Simulation summary

compound	system	method	remark	change in work function on coating (the step in the vacuum level, with no band bending) [eV]
bare Cu2O(111)	ordered monolayer of the thiol C11H24S (R-SH → RS* + H*, R = undecyl, H* on a surface anion), 4.84 molecules per nm², 3 per cell	optB88-vdW on rev-vdW-DF2 geometries	this kind of calculation missed its lab check; such changes were mostly too negative; a non-stoichiometric surface may be more stable; the molecules pull a cation off the surface, and may etch it	-1.63